First-principles data

At the DFT (PBEsol) level, the (100) facet of Sc2Au2Zn3 (C2/m) (4.4 Å film) shows a WF of 3.73 eV. At the SCAN+rVV10 level, W3Ni2N (P4_132) shows an electronic DOS in a window of about ±0.4 eV centered on the Fermi energy of 0.545 states/eV per atom.